Computed values

crystal & space group & theory & remark & bulk-to-shear modulus ratio & vl [km s⁻¹] & sound velocity vT (shear mode) [km s⁻¹] & average speed of sound [km s⁻¹] & ΘD [K] & minimum lattice contribution to the thermal conductivity [W/(m K)] \\
\hline
Mn2PdAu3 & Cmmm & r²SCAN & metallic, and in good metals electrons carry most of the heat & 3.52 & 3.70 & 1.68 & 1.89 & 222 & 0.61 \\
orthorhombic Sc4PN2 & Cmcm, #63 & r²SCAN & metallic, and in good metals electrons carry most of the heat & 1.46 & 8.40 & 5.03 & 5.56 & 679 & 1.7 \\
tetragonal intermetallic Ti4Ru5In & P4/mmm, #123 & r²SCAN & metallic, and in good metals electrons carry most of the heat & 2.00 & 6.32 & 3.46 & 3.86 & 468 & 1.2 \\
tetragonal intermetallic La9AlSn2 & P4/mmm, #123 & r²SCAN & metallic, and in good metals electrons carry most of the heat & 1.70 & 3.34 & 1.92 & 2.13 & 200 & 0.40 \\